Relaxed structures from a DFT study of the reaction O-H* + Ti(NMe2)4 → O-Ti(NMe2)3* + HNMe2 (first ligand exchange) on hydroxylated hexagonal La2O3(0001), with 10.0 OH per nm²

They can include metastable forms and reference structures, such as a clean host or a free molecule. Learned potentials proposed many of the starting structures, and made any amorphous part.

A slab (C8H36La36N4O60Ti), relaxed in r2SCAN+rVV10 with the first 45 atoms held:
145
Lattice="11.7859 0 0 -5.893 10.2069 0 0 0 30" pbc="T T F"
O 1.963 1.134 6
O 5.891 1.134 6
O 9.82 1.134 6
O -0.001 4.536 6
O 3.927 4.536 6
O 7.856 4.536 6
O -1.966 7.938 6
O 1.963 7.938 6
O 5.891 7.938 6
La -0.001 2.267 6.603
La 3.928 2.267 6.603
La 7.856 2.267 6.603
La -1.965 5.67 6.603
La 1.963 5.67 6.603
La 5.892 5.67 6.603
La -3.93 9.072 6.603
La -0.001 9.072 6.603
La 3.928 9.072 6.603
O 3.926 0 8.106
O 7.855 0 8.106
O 11.784 0 8.106
O 1.962 3.402 8.106
O 5.891 3.402 8.106
O 9.82 3.402 8.106
O -0.002 6.805 8.106
O 3.926 6.805 8.106
O 7.855 6.805 8.106
La 1.96 1.131 9.585
La 5.888 1.131 9.585
La 9.817 1.131 9.585
La -0.005 4.533 9.585
La 3.924 4.533 9.585
La 7.853 4.533 9.585
La -1.969 7.936 9.585
La 1.96 7.936 9.585
La 5.888 7.936 9.585
O -0.004 2.265 10.241
O 3.924 2.265 10.241
O 7.853 2.265 10.241
O -1.968 5.668 10.241
O 1.96 5.668 10.241
O 5.889 5.668 10.241
O -3.933 9.07 10.241
O -0.004 9.07 10.241
O 3.924 9.07 10.241
O 1.881 1.148 12.038
O 5.869 1.066 12.009
O 9.892 1.193 12.036
O 5.896 7.931 11.954
O 3.964 4.564 12.113
O 7.78 4.559 12.087
O -1.889 7.869 12.109
O 1.94 7.924 12.133
O -0.006 4.548 12.253
La 3.882 2.218 12.681
La 7.849 2.208 12.702
La -2.066 5.631 12.745
La 2.036 5.656 12.748
La 5.881 5.777 12.724
La -3.936 9.042 12.712
La 0.001 9.098 12.677
La 3.994 9.123 12.735
La -0.003 2.251 12.802
O 5.789 2.778 14.246
O -5.668 9.866 14.212
O 2.38 3.166 14.32
O -3.991 7.056 14.274
O 4.064 7.293 14.257
O 3.657 0.116 14.359
O 8.171 0.253 14.386
O 9.19 3.246 14.358
H 5.866 3.664 14.688
O 0.047 8.736 15.023
O -1.573 5.828 15.127
O 1.741 5.826 15.111
O 5.835 5.193 15.234
O -0.121 2.316 15.492
La 1.843 1.101 15.59
La 5.901 7.763 15.714
La 5.782 0.826 15.841
La 3.671 4.553 15.85
La 8.078 4.75 15.784
La -1.935 7.974 15.945
La 2.134 8.038 15.865
La 9.532 1.433 15.95
La 0.042 4.587 16.134
O 7.279 2.595 16.741
O 4.453 9.485 16.722
O 3.804 2.226 16.782
O -4.057 9.245 16.806
O 3.928 6.714 17.109
O 0.207 6.894 17.274
O 1.727 10.03 17.314
O -1.943 3.661 17.373
O -3.768 6.62 17.36
H -4.033 8.729 17.619
H 4.102 9.256 17.59
O -1.145 9.656 17.565
H 3.553 2.261 17.74
H 7.411 2.404 17.676
O 2.051 4.506 17.863
H 1.793 5.44 17.962
H 3.941 6.371 18.02
H -1.844 10.121 18.033
H 5.944 5.096 18.06
H 0.084 7.309 18.134
H 1.126 9.86 18.05
H 0.942 2.408 18.241
H -2.163 3.77 18.302
H 8.002 6.443 18.305
H 5.12 3.556 18.384
H 1.585 0.765 18.503
C 5.496 4.471 18.852
C 1.426 1.752 18.971
H -0.113 4.054 19.349
N 2.675 2.326 19.434
H 6.322 4.175 19.526
H -0.707 5.713 19.495
N 4.449 5.175 19.556
H 5.414 7.054 19.554
H 3.441 0.396 19.847
H 0.699 1.579 19.784
Ti 2.744 4.28 19.914
C -0.144 4.919 20.015
C 3.342 1.386 20.32
C 4.968 6.328 20.255
N 1.186 5.335 20.381
H 4.348 1.73 20.565
H 4.175 6.84 20.802
H -0.733 4.633 20.903
H 0.749 7.343 20.866
H 5.753 6.054 20.977
H 2.801 1.232 21.266
C 1.162 6.428 21.321
H 5.28 3.938 21.611
H 2.168 6.649 21.68
N 3.19 3.994 21.804
H 0.539 6.198 22.2
H 1.183 3.817 22.402
C 4.505 3.786 22.362
H 4.621 2.764 22.761
C 2.189 3.697 22.806
H 2.283 2.665 23.182
H 4.703 4.472 23.202
H 2.286 4.357 23.684

A slab (C8H36La36N4O60Ti), relaxed in r2SCAN+rVV10 with the first 45 atoms held:
145
Lattice="11.7859 0 0 -5.893 10.2069 0 0 0 30" pbc="T T F"
O 1.963 1.134 6
O 5.891 1.134 6
O 9.82 1.134 6
O -0.001 4.536 6
O 3.927 4.536 6
O 7.856 4.536 6
O -1.966 7.938 6
O 1.963 7.938 6
O 5.891 7.938 6
La -0.001 2.267 6.603
La 3.928 2.267 6.603
La 7.856 2.267 6.603
La -1.965 5.67 6.603
La 1.963 5.67 6.603
La 5.892 5.67 6.603
La -3.93 9.072 6.603
La -0.001 9.072 6.603
La 3.928 9.072 6.603
O 3.926 0 8.106
O 7.855 0 8.106
O 11.784 0 8.106
O 1.962 3.402 8.106
O 5.891 3.402 8.106
O 9.82 3.402 8.106
O -0.002 6.805 8.106
O 3.926 6.805 8.106
O 7.855 6.805 8.106
La 1.96 1.131 9.585
La 5.888 1.131 9.585
La 9.817 1.131 9.585
La -0.005 4.533 9.585
La 3.924 4.533 9.585
La 7.853 4.533 9.585
La -1.969 7.936 9.585
La 1.96 7.936 9.585
La 5.888 7.936 9.585
O -0.004 2.265 10.241
O 3.924 2.265 10.241
O 7.853 2.265 10.241
O -1.968 5.668 10.241
O 1.96 5.668 10.241
O 5.889 5.668 10.241
O -3.933 9.07 10.241
O -0.004 9.07 10.241
O 3.924 9.07 10.241
O 5.89 7.92 11.94
O 5.878 1.062 12.037
O 9.867 1.18 12.026
O 1.907 1.17 12.057
O 3.971 4.552 12.09
O 7.775 4.557 12.075
O -1.926 7.902 12.114
O 1.926 7.907 12.111
O 0.037 4.562 12.436
La -0.004 9.072 12.644
La 3.904 2.225 12.73
La 7.862 2.233 12.684
La -2.076 5.645 12.722
La 5.881 5.773 12.729
La -3.991 9.083 12.742
La 3.995 9.106 12.732
La -0.021 2.19 12.819
La 2.108 5.683 12.795
O 5.936 9.866 14.11
O 5.889 2.81 14.237
O -4.071 7.085 14.224
O 4.024 7.255 14.237
O 9.27 3.257 14.337
O 8.096 0.294 14.438
O 3.7 0.198 14.479
O 2.653 3.17 14.541
H 5.847 3.694 14.694
O 0.076 8.665 14.983
O -1.681 5.888 15.05
O 1.823 5.798 15.205
O -0.037 2.284 15.329
O 5.817 5.19 15.283
La 5.938 0.774 15.67
La 5.879 7.759 15.691
La 8.073 4.721 15.791
La 1.977 1.31 15.889
La 9.655 1.405 15.876
La -0.017 4.597 15.891
La -2.012 8.021 15.886
La 2.103 7.999 15.937
La 3.715 4.604 16.107
O -4.154 9.244 16.626
O 7.458 2.486 16.677
O 4.342 9.416 16.685
O 3.893 6.809 17.243
O 0.003 6.883 17.207
O 4.004 2.178 17.329
O -1.815 3.646 17.328
O -3.721 6.593 17.277
O 1.769 3.534 17.446
O -1.361 9.845 17.438
O 1.587 9.955 17.389
H 4.195 1.222 17.577
H 7.528 2.318 17.623
H 4.122 9.076 17.559
H -3.966 9.192 17.57
H 5.763 3.633 17.719
H -0.624 9.546 17.983
H 3.978 6.267 18.051
H 0.012 0.347 18.165
H 1.161 3.674 18.188
H -3.762 6.721 18.228
H -0.028 6.89 18.168
H -2.019 3.76 18.26
H 6.18 5.251 18.333
H 1.548 10.013 18.346
H 0.007 2.102 18.428
C 5.663 4.305 18.572
C 0.347 1.151 18.844
N 4.274 4.533 18.932
N 1.783 1.119 19.045
H 5.85 1.487 18.955
Ti 3.035 2.756 19.087
H 1.784 5.62 19.12
H -4.292 9.215 19.296
H 6.233 3.841 19.397
H 0.146 5.107 19.584
H -2.71 9.908 19.723
C -3.782 10.095 19.737
H -0.206 0.996 19.786
C 1.208 5.124 19.903
C 5.573 1.313 19.994
H 4.946 6.256 19.985
C 4.347 5.342 20.146
H 5.556 0.22 20.163
N 1.695 3.785 20.156
N 4.3 1.913 20.301
H 3.372 5.643 20.513
H 6.374 1.715 20.636
H 1.239 5.755 20.806
H -4.127 10.109 20.786
H -0.196 3.267 20.962
H 4.847 4.785 20.957
C 0.88 3.184 21.19
H 1.112 2.126 21.312
C 4.013 1.745 21.71
H 3.928 0.682 21.988
H 3.088 2.246 21.988
H 1.034 3.682 22.16
H 4.818 2.173 22.325

A slab (C8H36La36N4O60Ti), relaxed in r2SCAN+rVV10 with the first 45 atoms held:
145
Lattice="11.7859 0 0 -5.893 10.2069 0 0 0 30" pbc="T T F"
O 1.963 1.134 6
O 5.891 1.134 6
O 9.82 1.134 6
O -0.001 4.536 6
O 3.927 4.536 6
O 7.856 4.536 6
O -1.966 7.938 6
O 1.963 7.938 6
O 5.891 7.938 6
La -0.001 2.267 6.603
La 3.928 2.267 6.603
La 7.856 2.267 6.603
La -1.965 5.67 6.603
La 1.963 5.67 6.603
La 5.892 5.67 6.603
La -3.93 9.072 6.603
La -0.001 9.072 6.603
La 3.928 9.072 6.603
O 3.926 0 8.106
O 7.855 0 8.106
O 11.784 0 8.106
O 1.962 3.402 8.106
O 5.891 3.402 8.106
O 9.82 3.402 8.106
O -0.002 6.805 8.106
O 3.926 6.805 8.106
O 7.855 6.805 8.106
La 1.96 1.131 9.585
La 5.888 1.131 9.585
La 9.817 1.131 9.585
La -0.005 4.533 9.585
La 3.924 4.533 9.585
La 7.853 4.533 9.585
La -1.969 7.936 9.585
La 1.96 7.936 9.585
La 5.888 7.936 9.585
O -0.004 2.265 10.241
O 3.924 2.265 10.241
O 7.853 2.265 10.241
O -1.968 5.668 10.241
O 1.96 5.668 10.241
O 5.889 5.668 10.241
O -3.933 9.07 10.241
O -0.004 9.07 10.241
O 3.924 9.07 10.241
O 5.894 7.92 11.93
O 5.888 1.064 12.036
O 1.893 1.179 12.027
O 9.865 1.18 12.037
O 3.984 4.548 12.108
O 7.807 4.56 12.095
O -1.914 7.903 12.133
O 1.91 7.917 12.099
O -0.002 4.533 12.353
La 3.893 2.209 12.708
La 7.871 2.231 12.707
La -2.052 5.644 12.75
La 2.058 5.672 12.719
La 5.89 5.779 12.708
La -4.003 9.113 12.722
La 0 9.083 12.663
La 3.986 9.097 12.726
La -0.009 2.172 12.872
O 5.853 9.875 14.051
O 4.065 7.123 14.179
O 5.839 2.802 14.257
O -3.994 7.208 14.266
O 3.638 0.216 14.419
O 2.534 3.182 14.445
O 9.304 3.23 14.389
O 8.092 0.3 14.458
H 5.943 3.683 14.7
O 0.019 8.682 15.04
O -1.639 5.879 15.136
O 1.703 5.864 15.051
O 5.974 5.224 15.233
O 0.039 2.236 15.467
La 5.931 0.775 15.731
La 3.758 4.735 15.739
La 5.869 7.779 15.678
La -2.134 8.085 15.77
La 9.682 1.397 15.916
La 8.136 4.721 15.89
La 2.142 1.375 15.992
La 0.034 4.575 15.967
La 2.086 7.994 15.952
O -4.25 9.324 16.608
O 4.347 9.411 16.696
O 7.248 2.595 16.843
O 3.923 6.744 17.079
O 4.268 2.766 17.27
O -3.694 6.685 17.284
O -1.454 9.874 17.285
H 5.227 2.846 17.409
O -1.867 3.596 17.353
O 0.554 6.623 17.436
O 1.665 10.01 17.366
O 2.018 4.097 17.61
H -4.136 9.182 17.554
H 4.071 9.155 17.584
H 7.497 2.268 17.715
H 3.878 0.094 17.937
H 1.806 5.016 17.869
H 3.95 6.189 17.915
H 0.342 2.442 18.162
H -3.744 6.739 18.242
H 1.181 9.898 18.19
H 0.133 0.68 18.314
H -1.903 3.63 18.313
H 0.2 6.982 18.255
H 6.033 4.403 18.579
N 2.106 1.398 18.696
C 0.658 1.564 18.728
H 5.957 6.162 18.757
H 5.387 1.002 18.866
Ti 3.202 3.284 19.146
N 4.169 5.142 19.24
C 5.616 5.207 19.194
H -3.992 9.567 19.323
H 0.685 5.062 19.45
C 2.393 0.31 19.619
H 3.46 0.109 19.72
C 5.603 1.448 19.835
H 0.281 1.7 19.755
H 6.622 1.878 19.802
H 4.131 7.165 19.87
H 2.594 6.309 20.014
C 3.674 6.191 20.116
N 4.63 2.446 20.189
H 6.081 5.134 20.19
C 0.727 4.548 20.41
N 1.885 3.693 20.527
H -0.208 3.973 20.522
H 2.014 0.517 20.632
H 5.644 0.631 20.577
H 0.717 5.315 21.202
H 3.89 5.999 21.181
C 4.99 3.025 21.47
H 6.041 3.349 21.478
H 4.368 3.886 21.708
C 1.842 3.03 21.816
H 2.635 2.294 21.913
H 0.881 2.511 21.959
H 4.883 2.29 22.284
H 1.935 3.753 22.643

A slab (C8H36La36N4O60Ti), relaxed in r2SCAN+rVV10 with the first 45 atoms held:
145
Lattice="11.7859 0 0 -5.893 10.2069 0 0 0 30" pbc="T T F"
O 1.963 1.134 6
O 5.892 1.134 6
O 9.82 1.134 6
O -0.001 4.536 6
O 3.927 4.536 6
O 7.856 4.536 6
O -1.966 7.938 6
O 1.963 7.938 6
O 5.892 7.938 6
La -0.001 2.267 6.603
La 3.928 2.267 6.603
La 7.856 2.267 6.603
La -1.965 5.67 6.603
La 1.963 5.67 6.603
La 5.892 5.67 6.603
La -3.93 9.072 6.603
La -0.001 9.072 6.603
La 3.928 9.072 6.603
O 3.926 0 8.106
O 7.855 0 8.106
O 11.784 0 8.106
O 1.962 3.402 8.106
O 5.891 3.402 8.106
O 9.82 3.402 8.106
O -0.002 6.805 8.106
O 3.926 6.805 8.106
O 7.855 6.805 8.106
La 1.96 1.131 9.585
La 5.888 1.131 9.585
La 9.817 1.131 9.585
La -0.005 4.533 9.585
La 3.924 4.533 9.585
La 7.853 4.533 9.585
La -1.969 7.936 9.585
La 1.96 7.936 9.585
La 5.888 7.936 9.585
O -0.004 2.265 10.241
O 3.924 2.265 10.241
O 7.853 2.265 10.241
O -1.968 5.668 10.241
O 1.96 5.668 10.241
O 5.889 5.668 10.241
O -3.933 9.07 10.241
O -0.004 9.07 10.241
O 3.924 9.07 10.241
O 5.881 1.046 12.011
O 1.895 1.162 12.031
O 5.883 7.933 11.955
O 9.883 1.167 12.051
O 3.978 4.568 12.095
O 7.781 4.569 12.076
O -1.91 7.886 12.136
O 1.935 7.913 12.126
O 0 4.566 12.26
La 3.908 2.216 12.67
La 7.852 2.223 12.679
La -2.066 5.628 12.749
La 5.884 5.781 12.732
La -3.972 9.081 12.741
La 0.003 9.077 12.678
La 0.002 2.246 12.784
La 2.052 5.654 12.752
La 3.987 9.095 12.755
O 5.854 2.784 14.207
O 5.986 9.866 14.203
O 2.479 3.209 14.307
O 9.217 3.268 14.318
O -4.049 7.171 14.304
O 4.064 7.198 14.276
O 3.645 0.17 14.393
O 8.09 0.28 14.425
H 5.884 3.659 14.678
O 1.727 5.847 15.138
O -1.68 5.859 15.116
O 0.039 8.71 15.051
O -0.054 2.349 15.312
O 5.88 5.175 15.251
La 1.972 1.313 15.705
La 5.881 7.799 15.722
La 5.913 0.819 15.754
La 9.685 1.415 15.802
La 3.687 4.615 15.828
La 8.078 4.678 15.843
La -2.029 8.01 15.899
La 2.061 7.982 16.005
La 0.004 4.618 16.12
O 4.131 9.338 16.601
O 4.178 2.3 16.664
O 7.52 2.384 16.727
O -4.175 9.407 16.876
O 3.878 6.552 17.26
O 7.926 6.668 17.304
O 0.046 6.864 17.266
O 1.844 3.528 17.366
O -1.87 3.665 17.362
O -1.225 9.71 17.497
H 4.056 2.313 17.617
H 3.998 9.394 17.575
H 7.606 2.181 17.694
H -4.109 8.906 17.696
O 1.534 9.724 17.898
H 0.589 9.528 18.032
H -1.946 10.118 17.983
H -0.135 0.521 18.144
H 3.877 6.713 18.207
H 0.005 7.122 18.19
H 1.926 3.517 18.323
H 9.57 3.615 18.257
H 7.961 6.547 18.257
H 10.443 1.68 18.749
H 5.735 2.885 18.876
H 5.537 8.291 18.87
C 11.006 0.776 19.001
H 5.581 1.121 19.001
N 4.222 9.888 19.329
N 7.473 1.872 19.526
C 6.031 2.001 19.468
H 7.825 3.951 19.501
H -0.4 8.846 19.486
C 4.949 8.699 19.712
Ti 8.256 0.034 19.845
H -0.109 1.039 19.833
H 4.259 7.921 20.047
C 8.032 3.062 20.128
H -0.051 7.243 20.172
H 9.113 2.97 20.257
C 0.031 8.331 20.346
H 5.583 2.127 20.469
H 5.661 8.889 20.529
N 1.395 8.724 20.607
H 7.606 3.28 21.119
H -0.618 8.541 21.214
H 1.914 6.911 21.549
H 10.929 0.375 21.633
N 8.845 0.598 21.637
C 1.886 7.993 21.757
H 2.891 8.313 22.028
H 6.817 0.934 22.095
C 10.116 0.631 22.306
C 7.798 0.936 22.577
H 1.237 8.126 22.637
H 10.33 1.628 22.729
H 7.954 1.929 23.026
H 4.257 10.133 23.156
H 7.758 0.218 23.412

A slab (C6H29La36N3O60Ti), relaxed in r2SCAN+rVV10 with the first 45 atoms held:
135
Lattice="11.7859 0 0 -5.893 10.2069 0 0 0 30" pbc="T T F"
O 1.963 1.134 6
O 5.891 1.134 6
O 9.82 1.134 6
O -0.001 4.536 6
O 3.927 4.536 6
O 7.856 4.536 6
O -1.966 7.938 6
O 1.963 7.938 6
O 5.891 7.938 6
La -0.001 2.267 6.603
La 3.928 2.267 6.603
La 7.856 2.267 6.603
La -1.965 5.67 6.603
La 1.963 5.67 6.603
La 5.892 5.67 6.603
La -3.93 9.072 6.603
La -0.001 9.072 6.603
La 3.928 9.072 6.603
O 3.926 0 8.106
O 7.855 0 8.106
O 11.784 0 8.106
O 1.962 3.402 8.106
O 5.891 3.402 8.106
O 9.82 3.402 8.106
O -0.002 6.805 8.106
O 3.926 6.805 8.106
O 7.855 6.805 8.106
La 1.96 1.131 9.585
La 5.888 1.131 9.585
La 9.817 1.131 9.585
La -0.005 4.533 9.585
La 3.924 4.533 9.585
La 7.853 4.533 9.585
La -1.969 7.936 9.585
La 1.96 7.936 9.585
La 5.888 7.936 9.585
O -0.004 2.265 10.241
O 3.924 2.265 10.241
O 7.853 2.265 10.241
O -1.968 5.668 10.241
O 1.96 5.668 10.241
O 5.889 5.668 10.241
O -3.933 9.07 10.241
O -0.004 9.07 10.241
O 3.924 9.07 10.241
O 5.878 1.058 12.018
O 1.888 1.16 12.032
O 9.894 1.183 12.041
O 5.888 7.928 11.959
O 3.969 4.565 12.115
O 7.791 4.567 12.085
O -1.917 7.887 12.125
O 1.934 7.911 12.119
O -0.003 4.545 12.258
La 0.002 9.08 12.648
La 3.892 2.212 12.685
La 7.864 2.22 12.685
La -2.057 5.633 12.743
La 2.034 5.654 12.733
La 5.889 5.775 12.722
La -3.976 9.084 12.747
La 3.994 9.116 12.742
La 0.006 2.227 12.839
O 5.856 2.81 14.195
O 5.968 9.903 14.174
O 2.464 3.165 14.344
O 9.24 3.239 14.344
O -4.038 7.125 14.287
O 4.033 7.223 14.28
O 3.612 0.166 14.426
O 8.143 0.253 14.399
H 5.885 3.668 14.688
O 0.025 8.715 14.982
O 1.689 5.84 15.107
O -1.652 5.854 15.117
O 5.864 5.207 15.26
O -0.044 2.349 15.484
La 5.879 0.809 15.745
La 5.875 7.777 15.718
La 1.976 1.277 15.804
La 3.673 4.637 15.789
La 8.081 4.727 15.81
La 9.637 1.423 15.871
La -2.008 8.022 15.887
La 2.082 8.028 15.875
La -0.001 4.662 16.174
O 4.118 2.326 16.727
O 7.398 2.519 16.714
O -4.14 9.271 16.734
O 4.307 9.416 16.726
O 3.898 6.646 17.191
O 7.954 6.626 17.34
O 0.056 6.951 17.253
O -1.914 3.657 17.409
O 1.651 9.942 17.387
O -1.196 9.721 17.512
H 7.514 2.244 17.631
O 1.956 3.988 17.576
H -4.075 8.847 17.596
H 3.858 9.33 17.576
H 4.245 2.284 17.686
H 0.927 9.791 18.011
H -1.889 10.175 17.999
H -0.078 7.454 18.063
H 5.188 4.363 18.216
H 3.866 6.651 18.151
H 0.07 0.182 18.346
H -0.195 1.938 18.341
H 9.644 3.676 18.342
H 8.012 6.513 18.293
C 0.279 1.115 18.887
N 1.712 1.347 19.018
Ti 2.236 3.242 19.128
C 5.255 4.078 19.267
H 0.747 5.802 19.341
H 6.168 3.472 19.378
H -3.696 9.522 19.394
N 4.089 3.35 19.711
C 2.325 0.319 19.831
H 3.398 0.491 19.943
H -0.215 1.05 19.871
H 5.408 5 19.85
H -0.671 5.261 20.253
C 0.43 5.327 20.271
N 1.041 4.026 20.415
H 1.883 0.267 20.841
C 4.249 2.948 21.097
H 0.695 5.995 21.106
H 5.082 2.237 21.213
H 3.35 2.452 21.474
C 0.646 3.373 21.639
H 1.066 2.365 21.703
H -0.448 3.272 21.706
H 4.45 3.808 21.753
H 0.974 3.932 22.529

A slab (C6H29La36N3O60Ti), relaxed in r2SCAN+rVV10 with the first 45 atoms held:
135
Lattice="11.7859 0 0 -5.893 10.2069 0 0 0 30" pbc="T T F"
O 1.963 1.134 6
O 5.891 1.134 6
O 9.82 1.134 6
O -0.001 4.536 6
O 3.927 4.536 6
O 7.856 4.536 6
O -1.966 7.938 6
O 1.963 7.938 6
O 5.891 7.938 6
La -0.001 2.267 6.603
La 3.928 2.267 6.603
La 7.856 2.267 6.603
La -1.965 5.67 6.603
La 1.963 5.67 6.603
La 5.892 5.67 6.603
La -3.93 9.072 6.603
La -0.001 9.072 6.603
La 3.928 9.072 6.603
O 3.926 0 8.106
O 7.855 0 8.106
O 11.784 0 8.106
O 1.962 3.402 8.106
O 5.891 3.402 8.106
O 9.82 3.402 8.106
O -0.002 6.805 8.106
O 3.926 6.805 8.106
O 7.855 6.805 8.106
La 1.96 1.131 9.585
La 5.888 1.131 9.585
La 9.817 1.131 9.585
La -0.005 4.533 9.585
La 3.924 4.533 9.585
La 7.853 4.533 9.585
La -1.969 7.936 9.585
La 1.96 7.936 9.585
La 5.888 7.936 9.585
O -0.004 2.265 10.241
O 3.924 2.265 10.241
O 7.853 2.265 10.241
O -1.968 5.668 10.241
O 1.96 5.668 10.241
O 5.889 5.668 10.241
O -3.933 9.07 10.241
O -0.004 9.07 10.241
O 3.924 9.07 10.241
O 5.881 1.053 12.02
O 1.89 1.164 12.036
O 9.891 1.172 12.039
O 5.892 7.926 11.956
O 3.978 4.568 12.102
O 7.796 4.566 12.087
O -1.928 7.898 12.121
O 1.926 7.907 12.117
O -0.009 4.551 12.266
La 3.898 2.22 12.688
La 7.867 2.219 12.678
La -2.06 5.644 12.745
La 2.038 5.649 12.728
La 5.892 5.775 12.726
La -0.002 9.076 12.655
La 3.989 9.102 12.744
La 0.003 2.23 12.827
La -3.985 9.09 12.756
O 5.891 2.813 14.181
O 5.91 9.876 14.178
O 2.47 3.219 14.331
O 9.267 3.226 14.33
O -4.044 7.162 14.297
O 4.036 7.19 14.283
O 3.617 0.223 14.433
O 8.14 0.214 14.407
H 5.885 3.665 14.684
O -0.01 8.707 14.999
O -1.683 5.848 15.123
O 1.668 5.876 15.093
O 5.88 5.204 15.258
O -0.01 2.33 15.434
La 5.877 0.807 15.74
La 5.877 7.786 15.728
La 2.032 1.335 15.829
La 9.688 1.395 15.825
La 3.673 4.701 15.773
La 8.081 4.683 15.823
La -2.031 8.008 15.942
La 2.059 8.044 15.883
La -0.001 4.643 16.112
O 4.176 2.397 16.689
O 7.447 2.463 16.729
O -4.161 9.298 16.719
O 4.281 9.412 16.766
O 3.873 6.654 17.209
O 7.946 6.588 17.324
O 0.016 6.913 17.265
O -1.865 3.618 17.38
O 1.572 9.905 17.428
O 1.923 3.903 17.537
O -1.278 9.778 17.515
H 7.562 2.073 17.604
H 4.465 2.664 17.575
H 3.828 9.332 17.614
H -4.087 9.098 17.657
H 3.927 0.089 17.944
H 0.818 9.728 18.009
H -0.078 1.961 18.146
H 3.876 6.699 18.168
H -0.015 7.248 18.166
H 9.641 3.602 18.299
H 7.989 6.56 18.283
H 0.052 0.21 18.402
C 0.326 1.191 18.813
N 1.771 1.336 18.942
Ti 2.416 3.191 19.058
H 5.158 1.481 19.305
H 6.324 2.806 19.308
H 0.018 5.088 19.265
H 5.515 5.154 19.385
N 4.313 3.407 19.527
H -3.715 9.568 19.615
H -0.179 1.308 19.785
C 5.379 2.454 19.753
C 2.279 0.411 19.94
H 3.845 5.413 19.939
C 4.697 4.729 19.988
H 3.342 0.575 20.135
C 0.239 4.887 20.314
N 1.398 4.037 20.44
H 5.571 2.299 20.828
H -0.652 4.431 20.774
H 0.397 5.856 20.814
H 1.738 0.496 20.896
H 5.033 4.707 21.037
C 1.747 3.785 21.821
H 2.632 3.144 21.888
H 0.93 3.288 22.366
H 1.973 4.72 22.357

A slab (C6H29La36N3O60Ti), relaxed in r2SCAN+rVV10 with the first 45 atoms held:
135
Lattice="11.7859 0 0 -5.893 10.2069 0 0 0 30" pbc="T T F"
O 1.963 1.134 6
O 5.892 1.134 6
O 9.82 1.134 6
O -0.001 4.536 6
O 3.927 4.536 6
O 7.856 4.536 6
O -1.966 7.938 6
O 1.963 7.938 6
O 5.892 7.938 6
La -0.001 2.267 6.603
La 3.928 2.267 6.603
La 7.856 2.267 6.603
La -1.965 5.67 6.603
La 1.963 5.67 6.603
La 5.892 5.67 6.603
La -3.93 9.072 6.603
La -0.001 9.072 6.603
La 3.928 9.072 6.603
O 3.926 0 8.106
O 7.855 0 8.106
O 11.784 0 8.106
O 1.962 3.402 8.106
O 5.891 3.402 8.106
O 9.82 3.402 8.106
O -0.002 6.805 8.106
O 3.926 6.805 8.106
O 7.855 6.805 8.106
La 1.96 1.131 9.585
La 5.888 1.131 9.585
La 9.817 1.131 9.585
La -0.005 4.533 9.585
La 3.924 4.533 9.585
La 7.853 4.533 9.585
La -1.969 7.936 9.585
La 1.96 7.936 9.585
La 5.888 7.936 9.585
O -0.004 2.265 10.241
O 3.924 2.265 10.241
O 7.853 2.265 10.241
O -1.968 5.668 10.241
O 1.96 5.668 10.241
O 5.889 5.668 10.241
O -3.933 9.07 10.241
O -0.004 9.07 10.241
O 3.924 9.07 10.241
O 5.877 1.044 12.021
O 1.889 1.159 12.044
O 9.892 1.178 12.045
O 5.885 7.929 11.969
O 3.969 4.578 12.097
O 7.781 4.582 12.075
O -1.919 7.881 12.126
O 1.944 7.898 12.124
O 0.006 4.563 12.253
La 0.007 9.062 12.65
La 3.902 2.222 12.671
La 7.855 2.227 12.675
La -2.057 5.626 12.747
La 5.885 5.775 12.734
La -0.004 2.251 12.803
La 2.045 5.645 12.775
La -3.968 9.079 12.752
La 3.984 9.111 12.755
O 5.857 2.822 14.161
O 6.004 9.86 14.242
O 2.518 3.19 14.34
O 9.183 3.266 14.326
O -4.033 7.156 14.32
O 4.03 7.316 14.349
O 3.646 0.155 14.423
O 8.124 0.268 14.399
H 5.874 3.675 14.664
O 0.044 8.668 14.986
O -1.659 5.843 15.116
O 5.839 5.212 15.249
O 1.751 5.805 15.17
O -0.092 2.371 15.327
La 5.87 0.798 15.665
La 1.941 1.326 15.732
La 5.889 7.833 15.739
La 9.633 1.438 15.84
La 8.06 4.733 15.811
La 3.691 4.565 15.914
La -1.998 7.986 15.898
La 2.075 7.998 15.958
La 0.004 4.644 16.213
O 7.401 2.489 16.641
O 4.167 2.24 16.741
O 4.263 9.427 16.784
O -4.073 9.423 16.916
O 0.031 6.899 17.241
O 3.872 6.611 17.281
O -3.849 6.678 17.311
O 1.8 3.516 17.381
O -1.944 3.63 17.377
O 1.404 9.943 17.456
H 4.516 2.08 17.649
H 7.414 2.328 17.59
O -1.226 9.67 17.613
H -4.081 8.884 17.714
H 4.048 9.258 17.707
H -2.045 10.137 17.812
H 0.021 7.345 18.111
H 2.18 3.25 18.222
H 3.863 6.634 18.243
H 9.652 3.539 18.314
H -3.744 6.556 18.259
H 9.232 0.724 18.748
Ti 0.405 9.973 18.935
N 5.297 1.512 19.333
H 5.506 3.621 19.396
H 7.025 2.708 19.498
H 3.411 0.587 19.599
H -2.119 8.386 19.555
H 3.371 2.357 19.656
H -1.513 6.728 19.7
C 9.081 0.722 19.83
C 5.974 2.702 19.799
N -0.04 8.25 19.817
C 3.974 1.467 19.921
N 7.778 0.211 20.142
H 0.905 6.372 20.076
C -1.38 7.763 20.064
H 9.226 1.756 20.197
H 9.891 0.125 20.287
H 1.94 7.797 20.326
C 0.934 7.401 20.473
H 5.959 2.798 20.897
H 4.004 1.444 21.024
H -1.62 7.757 21.139
C 7.539 0.252 21.567
H 0.752 7.331 21.558
H 0.642 10.094 21.799
H 7.635 1.271 21.973
H 2.364 9.83 22.117
